{"formula": "eta2-CuAl", "case": "(31-3) surface", "xc": "DFT-r2SCAN", "work function Φ [eV]": 4.7}
{"formula": "AlTi2O5", "sg": "C2/m", "case": "(101) surface", "xc": "DFT-r2SCAN", "work function Φ [eV]": 3.5}
{"formula": "Sc3Se", "sg": "Cmcm", "case": "(010) surface", "xc": "DFT-r2SCAN", "work function Φ [eV]": 3.5}
{"formula": "Hf4TiN4", "sg": "I4/m", "case": "(001) surface", "xc": "DFT-r2SCAN", "work function Φ [eV]": 2.8}
{"formula": "CaAuP", "sg": "P63/mmc", "case": "(10-11) surface", "xc": "DFT-PBEsol", "work function Φ [eV]": 2.9}
{"formula": "Ca2LaRh", "sg": "Pnma", "case": "(021) surface", "xc": "DFT-r2SCAN", "work function Φ [eV]": 2.6}
{"formula": "Sc6Fe2Cd", "sg": "Immm", "case": "(101) surface", "xc": "DFT-r2SCAN", "work function Φ [eV]": 3.6}
{"formula": "NbRhSb", "sg": "Pnma", "case": "(011) surface", "xc": "DFT-r2SCAN", "work function Φ [eV]": 4.5}
{"formula": "Hf2CuSi2", "sg": "P4/mbm", "case": "(110) surface", "xc": "DFT-r2SCAN", "work function Φ [eV]": 3.9}
{"formula": "Cr3Si-type Nb3Si", "case": "(221) surface", "xc": "DFT-r2SCAN", "work function Φ [eV]": 3.8}
{"formula": "Zr2Fe3Al", "sg": "P63/mmc", "case": "(10-10) surface", "xc": "DFT-r2SCAN", "work function Φ [eV]": 3.8}
{"formula": "Pt7InSb2", "sg": "I4/mmm", "case": "(116) surface", "xc": "r2SCAN+rVV10", "work function Φ [eV]": 5.0}